DFT results

Compound, Space group, Functional, Calculated band gap in the semiconducting spin channel [eV]
CeCm4O10, I4/mmm, DFT-r2SCAN, 2.62